Simulation summary

Q: What does transition-state theory on rev-vdW-DF2//r2SCAN+rVV10 (no better than guessing on published processes) give for the initial uptake of HfCl4 with no inhibitor on bare copper (111) vs. F-terminated amorphous HfO$_{2}$ (6.7 F per nm²) (precursor pressure of 10 Pa) (remark: this method missed its lab check on sticking probabilities; first steps on ideal surfaces, not a film's selectivity; one patch of a glass that a learned potential made; the limits are for a further step that takes 1 s or no time; the slab has a lower form; this approach missed its lab check on selectivity; uptake on fluorinated HfO2 may be too high)?
A: The lower limit of log10 of the uptake rate on Cu(111) over that on fluorinated HfO2 (150 °C) is -8.8, the lower limit of log10 of the uptake rate on Cu(111) over that on fluorinated HfO2 (250 °C) is -10.2, the lower limit of log10 of the uptake rate on Cu(111) over that on fluorinated HfO2 (350 °C) is -11.1, the upper limit of log10 of the uptake rate on Cu(111) over that on fluorinated HfO2 (150 °C) is 2.0, the upper limit of log10 of the uptake rate on Cu(111) over that on fluorinated HfO2 (250 °C) is 5.0 and the upper limit of log10 of the uptake rate on Cu(111) over that on fluorinated HfO2 (350 °C) is 6.9.